According to DFT-HSE06, the Hf-Sc pair (Hf<sub>Al</sub>–Sc<sub>Al</sub>) in wurtzite aluminum nitride (charge 0, spin 1/2, about C1 symmetry, nucleus: Sc with 4 N at 2.05 to 2.11 Å, part of the defect and with the most spin) (remark: not checked against measurements) has an eQV_zz/h at the ⁴⁵Sc nucleus of 16.6 MHz and a nuclear quadrupole coupling asymmetry η of 0.86.